First-principles data

Calculations on Ag2NiSn (Pmn2_1, orthorhombic) with GGA-PBEsol yield an electronic DOS in a window of about ±0.2 eV centered on the Fermi energy of 0.452 states/eV per atom.
With GGA-PBE, we obtain for a (10-10)-oriented WZ GaAs surface (13.7 Å film) an E_vac − E_VBM of 4.83 eV. As measured, GaAs (phase not stated) has an ionisation energy of 5.47 eV (photothreshold).